First-principles data

| Crystal | Space group | Method | Remark | Result |
|---|---|---|---|---|
| SrCu<sub>2</sub>S<sub>4</sub> | I4<sub>1</sub>/a | MACE-MPA-0 (machine-learned potential) | - | Hill shear modulus 16.02 GPa; Young's modulus E in the Hill approximation 43.99 GPa; elastic stiffness constant C<sub>11</sub> 77.85 GPa; elastic stiffness constant C<sub>12</sub> 42.13 GPa; elastic stiffness constant C<sub>13</sub> 45.03 GPa; elastic stiffness constant C<sub>33</sub> 103.5 GPa |
| YFe2CoC | P4/mmm | GGA-PBEsol | doubtful: the cell is unstable against strain in DFT | Hill shear modulus 90.53 GPa; Young's modulus E in the Hill approximation 234.7 GPa; elastic stiffness constant C<sub>11</sub> 371.1 GPa; elastic stiffness constant C<sub>12</sub> 130.2 GPa; elastic stiffness constant C<sub>13</sub> 111.5 GPa; elastic stiffness constant C<sub>33</sub> 291.8 GPa |
| Na<sub>2</sub>SnMoN<sub>4</sub> | I-4 | GGA-PBEsol | - | Hill shear modulus 32.59 GPa; Young's modulus E in the Hill approximation 84.54 GPa; elastic stiffness constant C<sub>11</sub> 115.0 GPa; elastic stiffness constant C<sub>12</sub> 38.17 GPa; elastic stiffness constant C<sub>13</sub> 58.47 GPa |
| Hf4Si2AsS | P-6m2 | MACE-MPA-0 (machine-learned potential) | - | Hill shear modulus 64.28 GPa; Young's modulus E in the Hill approximation 162.3 GPa; elastic stiffness constant C<sub>11</sub> 162.5 GPa; elastic stiffness constant C<sub>12</sub> 63.33 GPa; elastic stiffness constant C<sub>13</sub> 96.66 GPa; elastic stiffness constant C<sub>33</sub> 210.5 GPa |